According to PBEsol, Ru substituting for Ir (site 2 of 3) in Y2FeIr4P3 (C222) (1 in 12) has a density of states N(E) averaged over approximately E_F ± 0.4 eV of 0.385 states/eV per atom, a spin polarisation in the vicinity of the Fermi level of 6.44 %, a total spin moment per cell of 6.644 Bohr magnetons and a maximum local spin moment of 2.203 Bohr magnetons.
According to r²SCAN, W_Mo in HfZrMoN3 (No. 186) (on 1 of 8 sublattice sites) has a density of states N(E) averaged over approximately E_F ± 0.4 eV of 0.443 states/eV per atom.
At the PBEsol level, Ni3Au2CuSn6 (No. 164) shows a density of states N(E) averaged over approximately E_F ± 0.4 eV of 0.428 states/eV per atom, a Hill shear modulus of 40.90 GPa, a Hill-averaged Young's modulus of 109.4 GPa, an elastic stiffness constant C11 of 152.1 GPa, an elastic stiffness constant C12 of 96.18 GPa and an elastic stiffness constant C13 of 84.82 GPa.
At the AM05 level, a neutral Pt vacancy (site 4 of 7) in Pt7PdGe2Si6 (Pm) (32-atom cell) shows a density of states N(E) averaged over approximately E_F ± 0.4 eV of 0.271 states/eV per atom.
According to GAM, Sr3Ru4Sn4 (No. 121) has a density of states N(E) averaged over approximately E_F ± 0.4 eV of 0.710 states/eV per atom.
According to vdW-DF-C09, V_Zn⁰ in Sr2ZnGeN (No. 2) (30 atoms per supercell) has a density of states N(E) averaged over approximately E_F ± 0.4 eV of 0.207 states/eV per atom.
According to r²SCAN, the (11-20) surface of SrRuGe3 (P63/mmc) (9.2 Å film) has a density of states N(E) averaged over approximately E_F ± 0.4 eV of 0.538 states/eV per atom.
At the HSE06 level, Hf_Rh⁰ in HfRh4Zn2Ga (No. 123) (32 atoms per supercell) shows a density of states N(E) averaged over approximately E_F ± 0.4 eV of 0.207 states/eV per atom.
At the PBEsol level, V_In⁰ in Y6PtIn2 (No. 189) (27 atoms per supercell) shows a density of states N(E) averaged over approximately E_F ± 0.4 eV of 1.380 states/eV per atom.
According to HSEsol, Y_Pt in fluorite-type PtSn2 (on 1 of 8 sublattice sites) has a density of states N(E) averaged over approximately E_F ± 0.4 eV of 0.333 states/eV per atom.
According to r²SCAN, Be substituting for Co in L12 TaCo3 (Pm-3m) (16.7% Be) has a density of states N(E) averaged over approximately E_F ± 0.4 eV of 0.479 states/eV per atom.
At the r²SCAN level, Ni_V (12-fold site) in V3B2 (No. 127) (doped with 8.33% nickel) shows a density of states N(E) averaged over approximately E_F ± 0.4 eV of 0.482 states/eV per atom.
According to r²SCAN, B2 NiAl has a density of states N(E) averaged over approximately E_F ± 0.4 eV of 0.427 states/eV per atom.
According to r2SCAN+SOC, As_Se in Nb2Pt3S8Se2 (No. 164) (on 1 of 6 sublattice sites) has a density of states N(E) averaged over approximately E_F ± 0.4 eV of 0.334 states/eV per atom.
At the HSEsol level, Pb_Bi in Pt5GaBi (No. 123) (on 1 of 4 sublattice sites) shows a density of states N(E) averaged over approximately E_F ± 0.4 eV of 0.248 states/eV per atom.
At the r²SCAN level, Ag_Ni in Zr2Ti3Ni2 (No. 12) (on 1 of 8 sublattice sites) shows a density of states N(E) averaged over approximately E_F ± 0.4 eV of 1.048 states/eV per atom.